First-principles data

Q: What does G₀W₀@r2SCAN + r2SCAN relaxation energies give for interstitial Mo in GaAl3P4 [P-43m] (an ordered alloy) (remark: a lower state may be missing; less sure for a partly filled d or f shell; not converged with the cell's size; not checked against measurements)?
A: The (+1/0) defect level above the top of the valence band is 1.26 eV.

Q: What does HSE06 give for substitutional iron on the tantalum site in ferroelectric LiTaO3 [R3c] (remark: less sure for a partly filled d or f shell; a charge may not be stable; an unsure finite-size correction; the carriers may be the host's own; the host's gap is unsure; this method missed its lab check)?
A: The (+5/+4) defect level above the top of the valence band is 0.15 eV and the (+5/+4) defect level below the bottom of the conduction band is 5.28 eV.

Task: estimate the DD-RSH-CAM result for Re on Al's site in Ga7AlAs8 [F-43m] (an ordered alloy) (remark: spin-orbit coupling matters here, and is left out; less sure for a partly filled d or f shell).
Answer: (+1/0) defect level above the top of the valence band 0.33 eV and donor ionization energy (+1/0) 1.38 eV

Q: What does DD-r2SCAN give for N on O's site next to Sn on Hf's site in monoclinic HfO2 [P21/c] (in its lowest form at each charge) (remark: its two charges lie on unlike sites or axes; not checked against measurements)?
A: The (+2/+1) defect level above the top of the valence band is 2.21 eV, the linear pressure coefficient of ε(+2/+1) − E_VBM is 3 meV/GPa and the pressure coefficient of the energy separation from the (+2/+1) level up to the CBM is 5 meV/GPa.

Task: estimate the r2SCAN+rVV10 on r2SCAN geometries result for Pt_i in amorphous Si3N4 (mean over cells' lowest sites) (remark: not checked against measurements; a learned potential made the glass; the guest binds to a flaw of the glass in some cells).
Answer: (+2/0) defect level above the top of the valence band 0.62 eV

Task: estimate the r2SCAN result for Hg on Ge's site in rutile GeO2 [P42/mnm] (in its lowest form at each charge) (remark: not checked against measurements).
Answer: (−1/−2) defect level above the top of the valence band 1.76 eV, linear pressure coefficient of ε(-1/-2) − E_VBM 18 meV/GPa and pressure coefficient of the energy separation from the (-1/-2) level up to the CBM 33 meV/GPa

Q: What does DD-r2SCAN give for substitutional carbon on the oxygen site next to substitutional chlorine on the oxygen site in α-Al2O3 [R-3c] (in its lowest form at each charge) (remark: not checked against measurements)?
A: The (+1/0) defect level above the top of the valence band is 4.52 eV, the linear pressure coefficient of ε(+1/0) − E_VBM is 8 meV/GPa and the pressure coefficient of the energy separation from the (+1/0) level up to the CBM is 42 meV/GPa.

Task: estimate the HSE06 result for Ca on Al's site next to a vacancy of N in wurtzite AlN [P63mc] (in its lowest form at each charge) (remark: not checked against measurements).
Answer: (+2/+1) defect level above the top of the valence band 1.47 eV, linear pressure coefficient of ε(+2/+1) − E_VBM -12 meV/GPa and pressure coefficient of the energy separation from the (+2/+1) level up to the CBM 56 meV/GPa

Q: What does HSE06 give for substitutional rhodium on the gallium site in luzonite Ga3AlAs4 [P-43m] (an ordered alloy) (remark: less sure for a partly filled d or f shell; a charge may not be stable)?
A: The (+2/+1) defect level above the top of the valence band is 0.03 eV, the (+2/+1) defect level below the bottom of the conduction band is 1.64 eV, the (−1/−2) defect level above the top of the valence band is 1.65 eV and the (−1/−2) defect level below the bottom of the conduction band is 0.02 eV.

Q: What does HSE06 give for aluminum in an interstitial position in MgZnO2 [Pmc21] (an ordered alloy) (remark: a lower state may be missing; the host's gap may be too narrow; this method missed its lab check)?
A: The (+3/+1) defect level above the top of the valence band is 3.23 eV and the (+3/+1) defect level below the bottom of the conduction band is 0.63 eV.

Task: estimate the HSE06 result for Ag on Zn's site next to a vacancy of O in wurtzite ZnO [P63mc] (net spin 0 μB at charge +1 and 1 μB at charge 0) (remark: one charge is never the lowest (negative U)).
Answer: (+1/0) defect level above the top of the valence band 1.68 eV and donor ionization energy (+1/0) 0.86 eV

Q: What does r2SCAN+rVV10 with HSE06 band edges give for oxygen in an interstitial position in rhombohedral Bi2Se3 [R-3m] (remark: a lower state may be missing; spin-orbit coupling matters here, and is left out; this method missed its lab check)?
A: The (0/−2) defect level above the top of the valence band is 0.49 eV and the (0/−2) defect level below the bottom of the conduction band is 0.32 eV.